Calculated properties

Crystal, Symmetry, System, Method, Result, measured
Ca-Y-Zn compound CaY3Zn8, "R3m, No. 160", -, GGA-PBEsol, ΔEf -0.34 eV per atom, -
Mg6S5Te, C2, -, DFT-LDA, effective mass of electrons 0.22 m₀, -
LuBaP2O8, "P-3m1, No. 164", -, HSE, V/N 15.9 Å³ per atom, -
AmOI, -, atomically thin sheet, r²SCAN, largest local magnetic moment (spin contribution) 5.442 μB, -
hafnium nickel arsenide (Hf4NiAs), "P4/mcc, No. 124", -, HSE, V/N 18.6 Å³ per atom, -
Pb-Sn compound Pb5Sn3, "P4/mmm, No. 123", -, GGA-PBEsol, V/N 28.7 Å³ per atom, -
ordered Cd0.8Hg0.2O, "I4/m, No. 87", -, DFT-LDA, "near-Fermi-level density of states (DOS, window half-width ≈ 0.2 eV) 0.178 states/eV per atom", -
Ag3ClI2, "Imm2, No. 44", -, PET-MAD-S 1.6 (machine-learned potential), V/N 32.3 Å³ per atom, -
9R Li, R-3m, -, MACE-MPA-0 (machine-learned potential), Debye temperature derived from elastic moduli 360.1 K, Li (Im-3m): Debye temperature = 344 K (low-temperature value)
Mn2B, I4/mcm, +1.5% uniaxial strain along [100], BEEF-vdW, "near-Fermi-level density of states (DOS, window half-width ≈ 0.2 eV) 0.902 states/eV per atom; strain energy 2.324 meV/atom; applied uniaxial stress (σ > 0 for tension) 5.671 GPa", -
MgB2Te4, I4/m, -, GGA-PBEsol, ΔEf 0.07 eV per atom, -
MnTe2, Cmce, +1.6% biaxial strain in the (001) plane, DFT-LDA, calculated E_gap 0.00 eV, -